{"formula": "Ge5Si", "sg": "P21", "xc": "GFN1-xTB (tight binding)", "theoretical HOMO-LUMO energy gap ΔEHL [eV]": 0.133}
{"formula": "Sr4SSe3", "sg": "P2/c", "case": "Sb substituting for Se (site 3 of 3), 1 in 12", "xc": "evGW0@r²SCAN", "theoretical HOMO-LUMO energy gap ΔEHL [eV]": 1.313}
{"formula": "RuAgKF6", "sg": "P312", "case": "neutral Ag interstitial, 27-atom supercell", "xc": "LC-ωPBE", "theoretical HOMO-LUMO energy gap ΔEHL [eV]": 0.000, "total spin magnetic moment of the cell [μ_B]": 5, "largest single-site spin moment (m_max) [μ_B]": 1.188}
{"formula": "SnPb7S4Se4", "sg": "P2/m", "xc": "DFT-LDA", "theoretical HOMO-LUMO energy gap ΔEHL [eV]": 0.060}
{"formula": "Al7P3AsSb3", "sg": "R3m", "case": "S substituting for P (site 2 of 3), 1 in 9", "xc": "WC", "theoretical HOMO-LUMO energy gap ΔEHL [eV]": 0.000}
{"formula": "HgCd3S4", "sg": "P-43m", "case": "Au substitutional on Cd, 1 in every 12 substituted", "xc": "DFT-LDA", "theoretical HOMO-LUMO energy gap ΔEHL [eV]": 0.000, "theoretical largest spacing between adjacent energy levels near the Fermi level [eV]": 0.311}
{"formula": "Al3GaIn3N7", "sg": "R3m", "case": "neutral Al vacancy defect (site 2 of 3), 42-atom supercell", "xc": "DFT (PBEsol)", "remark": "doubtful: the moment doesn't fit the electron count, so bands are partly filled on this k-mesh", "theoretical HOMO-LUMO energy gap ΔEHL [eV]": 0.000}
{"formula": "YAcNa2S4", "sg": "P2/m", "case": "P substitutional on S (next to 2 Ac, 3 Na and 1 Y), 1 in every 16 substituted", "xc": "DD-r²SCANH", "theoretical HOMO-LUMO energy gap ΔEHL [eV]": 1.795, "total spin magnetic moment of the cell [μ_B]": 1}
{"formula": "Ba2MgMoO6", "sg": "Fm-3m", "case": "Cl substituting for O, 1 in 24", "xc": "B3LYP", "theoretical HOMO-LUMO energy gap ΔEHL [eV]": 0.000}
{"formula": "Mg2NaRbP2", "sg": "P4mm", "case": "neutral P vacancy defect (site 1 of 2), 24-atom supercell", "xc": "HSE06 hybrid DFT", "theoretical HOMO-LUMO energy gap ΔEHL [eV]": 0.000}
{"formula": "Al3GaIn3P7", "sg": "Imm2", "case": "Hf substitutional on In (site 1 of 3), 1 in every 6 substituted", "xc": "HSE06 hybrid DFT", "theoretical HOMO-LUMO energy gap ΔEHL [eV]": 0.000}
{"formula": "InGa3Se2S2", "sg": "P-3m1", "case": "Ge substituting for Ga (next to 1 Ga and 3 Se), 1 in 18", "xc": "r²SCANh", "theoretical HOMO-LUMO energy gap ΔEHL [eV]": 0.129, "largest single-site spin moment (m_max) [μ_B]": 0.135}
{"formula": "SrCa2Pt", "sg": "Pnma", "xc": "DFT (PBEsol)", "theoretical HOMO-LUMO energy gap ΔEHL [eV]": 0.000}
{"formula": "Rb6In5GeAs6", "sg": "P-1", "case": "middle pair", "xc": "r2SCAN meta-GGA", "theoretical HOMO-LUMO energy gap ΔEHL [eV]": 0.000}
{"formula": "Sb2AsS2", "sg": "C2/m", "case": "Au substitutional on Sb (3-fold site), 1 in every 12 substituted", "xc": "HSE06+D3(BJ)", "theoretical HOMO-LUMO energy gap ΔEHL [eV]": 0.322}
{"formula": "Cu2MgP2O8", "sg": "P1", "xc": "B3LYP", "theoretical HOMO-LUMO energy gap ΔEHL [eV]": 3.523, "largest single-site spin moment (m_max) [μ_B]": 0.774}
{"formula": "CuSiO3", "sg": "Pmma", "xc": "DD-r²SCANH", "remark": "not the ground state", "theoretical HOMO-LUMO energy gap ΔEHL [eV]": 5.522, "largest single-site spin moment (m_max) [μ_B]": 0.783}
{"formula": "ZrO2", "sg": "P42/nmc", "case": "Re substitutional on Zr, 1 in every 16 substituted", "xc": "PBEsol0", "theoretical HOMO-LUMO energy gap ΔEHL [eV]": 2.498, "total spin magnetic moment of the cell [μ_B]": 1, "largest single-site spin moment (m_max) [μ_B]": 0.886}
{"formula": "BiGaPd2Ti2", "sg": "I-42d", "case": "neutral Ti antisite on the Pd site, 24-atom supercell", "xc": "HSE06 hybrid DFT", "remark": "doubtful: the moment doesn't fit the electron count, so bands are partly filled on this k-mesh", "theoretical HOMO-LUMO energy gap ΔEHL [eV]": 0.000, "total spin magnetic moment of the cell [μ_B]": 4.5, "largest single-site spin moment (m_max) [μ_B]": 1.285}
{"formula": "scheelite-type CaMoO4", "sg": "I41/a", "case": "Pt substituting for Mo, 1 in 4", "xc": "HSE06 hybrid DFT", "theoretical HOMO-LUMO energy gap ΔEHL [eV]": 1.699, "total spin magnetic moment of the cell [μ_B]": 2, "largest single-site spin moment (m_max) [μ_B]": 0.650}
{"formula": "AlIn5N6", "sg": "P3m1", "case": "neutral Al antisite on the In site (site 4 of 5), 36-atom supercell", "xc": "DFT (PBEsol)", "theoretical HOMO-LUMO energy gap ΔEHL [eV]": 0.000}
{"formula": "In7As4Sb3", "sg": "R3", "case": "Hg substitutional on In (site 2 of 3), 14.3% Hg doping", "xc": "DFT (PBEsol)", "theoretical HOMO-LUMO energy gap ΔEHL [eV]": 0.000}
{"formula": "HfTe5", "sg": "Cmcm", "case": "Na substitutional on Hf, 1 in every 6 substituted", "xc": "rVV10", "theoretical HOMO-LUMO energy gap ΔEHL [eV]": 0.000}
{"formula": "Cu2TlAlSe4", "sg": "I-42m", "case": "Ni substituting for Cu, 1 in 8", "xc": "B3LYP", "remark": "doubtful: the moment doesn't fit the electron count, so bands are partly filled on this k-mesh", "theoretical HOMO-LUMO energy gap ΔEHL [eV]": 0.000, "total spin magnetic moment of the cell [μ_B]": 1.25, "largest single-site spin moment (m_max) [μ_B]": 1.224}